{"formula": "ZrNb3Al2C2", "sg": "No. 156", "xc": "r2SCAN", "B0 [GPa]": 171}